First-principles data

r2SCAN+U predicts that monoclinic MnBiF8 (space group C2/m) has a crystallographic density Dx of 4.95 g/cm3 and an energy relative to competing phases of 77 meV/atom.

r²SCAN gives tetragonal In3Sc2 (space group P4/m) a crystallographic density Dx of 6.39 g/cm3, an energy relative to competing phases of 19 meV/atom, a cohesive energy of the solid of 3.53 eV per atom and a density of states at the Fermi level of 0.66 per eV per atom.

r2SCAN+rVV10 predicts that trigonal Th3Bi2O7Se2 (space group P-3m1) has a crystallographic density Dx of 9.18 g/cm3, an energy relative to competing phases of 23 meV/atom and a cohesive energy of the solid of 6.52 eV per atom.

r²SCAN gives trigonal AlSiCN (space group P3m1) a crystallographic density Dx of 3.24 g/cm3, an energy relative to competing phases of 33 meV/atom and a cohesive energy of the solid of 6.10 eV per atom.